compound  symmetry  system  functional  electronic DOS in a window of about ±0.4 eV centered on the Fermi energy [states/eV per atom]
SnInAuZr  Pmmm  neutral zirconium monovacancy, periodic cell with 32 atoms  HISS  0.320
Ir2HfSc  P4/mmm  titanium-on-scandium substitution, 1/8 substitution  r2SCAN  0.569
GaPt7Ca2P3  I-4m2  neutral platinum monovacancy (site 1 of 4), periodic cell with 26 atoms  r2SCAN  0.326
Zr8C3N4  C2/m  -  r2SCAN  0.250